Calculated properties

With DFT-r2SCAN, we obtain for YZr8Al3 in P4/mmm a net moment of 0.0 μB/atom.

Calculations on Pt$_{3}$Ge$_{2}$ in No. 63 with DFT-r2SCAN yield a net moment of 0.0 μB/atom.

With r2SCAN+rVV10, we obtain for c-BN a net moment of 0.0 μB/atom.

Calculations on BeB12N2 in C2/c with r2SCAN+rVV10 yield a net moment of 0.0 μB/atom.

Calculations on RuW$_{6}$C$_{7}$ in No. 187 with DFT-PBEsol yield a net moment of 0.0 μB/atom.

With DFT-r2SCAN, we obtain for Nb$_{2}$BS MAX phase a net moment of 0.0 μB/atom.

With DFT-r2SCAN, we obtain for Zr4InSi4 in Immm a net moment of 0.0 μB/atom.

With DFT-r2SCAN, we obtain for Ga$_{4}$Ti$_{8}$N in No. 194 a net moment of 0.0 μB/atom.

With DFT-PBEsol, we obtain for InNi$_{3}$ in No. 194 (remark: the magnetic order is undecided) a net moment of 0.1 μB/atom.

With DFT-r2SCAN, we obtain for TaZrSi in No. 69 a net moment of 0.0 μB/atom.

Calculations on Cd$_{3}$Sr$_{5}$Sb$_{3}$F$_{7}$ in No. 143 with r2SCAN+rVV10 yield a net moment of 0.0 μB/atom.

With DFT-r2SCAN, we obtain for TaGaZn$_{2}$N$_{4}$ in No. 121 a net moment of 0.0 μB/atom.

Calculations on chalcopyrite BeGeN$_{2}$ with r2SCAN+rVV10 yield a net moment of 0.0 μB/atom.

With DFT-r2SCAN, we obtain for Ga$_{2}$Ti$_{5}$N in No. 139 a net moment of 0.0 μB/atom.

With DFT-r2SCAN, we obtain for AlB2-type HfB$_{2}$ in No. 191 a net moment of 0.0 μB/atom.

Calculations on Al$_{3}$GaV$_{6}$Ta$_{2}$Ti$_{2}$C$_{6}$ in No. 187 with DFT-r2SCAN (remark: the magnetic order is undecided) yield a net moment of 0.0 μB/atom.

Calculations on NaSi$_{2}$N$_{3}$ in No. 144 with DFT-r2SCAN yield a net moment of 0.0 μB/atom.

With DFT-r2SCAN, we obtain for TiMg$_{2}$O$_{4}$ in No. 65 a net moment of 0.0 μB/atom.

With r2SCAN+rVV10, we obtain for Sn$_{2}$CuZr$_{6}$ in No. 63 (remark: the magnetic order is undecided) a net moment of 0.0 μB/atom.

With r2SCAN+rVV10, we obtain for Ga$_{5}$Tl$_{3}$O$_{12}$ in No. 7 a net moment of 0.0 μB/atom.

With DFT-r2SCAN, we obtain for WV$_{3}$B$_{2}$ in No. 38 a net moment of 0.0 μB/atom.

With DFT-r2SCAN, we obtain for hexagonal Y$_{2}$O$_{3}$ in No. 164 a net moment of 0.0 μB/atom.

Calculations on TiMnN$_{2}$ in No. 123 with DFT-r2SCAN yield a net moment of 0.0 μB/atom.

With r2SCAN+rVV10, we obtain for SrCdSbF in P4/nmm a net moment of 0.0 μB/atom.